First-principles data

rVV10 predicts that CdPb$_2$O$_2$ICl (#8) has a volume of 25 Å^3/atom.